Calculated properties

C interstitial at the asymmetric Σ27 (1 -4 1)/(-11 -4 5) grain boundary in fcc Cu (35.4° misorientation), site ranked 3 of 65 from the most stable by a learned potential, 1.23 solute atoms per nm²; DFT (r2SCAN); minimum C–Cu separation 2.01 angstrom; Bader charge of the C solute -1.03 e; carbon solute atomic volume from Voronoi tessellation 7.7 Å³